DFT results

compound; case; theory; remark; net Ru growth per cycle (200 °C) [atoms/nm²]; net Ru growth per cycle (300 °C) [atoms/nm²]; net Ru growth per cycle (400 °C) [atoms/nm²]
thermal ALD of Ru on Ru(0001) from Ru(cymene)(tmm), then O3, then H2; doses: 10 Pa for 2 s then 100 Pa for 10 s then 100 Pa for 10 s, with 5 s purges, cymene: p-cymene, tmm: trimethylenemethane; a mean-field microkinetic model on rev-vdW-DF2 (worse than guessing on published processes); "this model missed its lab check; the model has no sink for the precursor's carbon, so any that stays limits growth; self-limited growth"; 1.2; 1.3; 1.3